DFT results

## gaseous PH(NEt2)2⁺, doublet, cation of: bis(diethylamino)phosphine
ωB97X-D3(BJ) results
zero-point energy: 7.941 eV

## gaseous V(NtBu)H3⁻, doublet, anion of: (tert-butylimido)trihydridovanadium
ωB97X-D3(BJ) results
zero-point energy: 3.866 eV